First-principles data

formula  symmetry  theory  shear modulus [GPa]  elastic modulus [GPa]
rhombohedral K<sub>2</sub>Sn<sub>2</sub>O<sub>3</sub>  -  r²SCAN+rVV10  26  63
Ag2SiTe3  Cmc21  r²SCAN+rVV10  14  39
AgPbCuHgTe4  I-4  r²SCAN+rVV10  13  36
TaSiAs  P4/nmm  r²SCAN+rVV10  112  278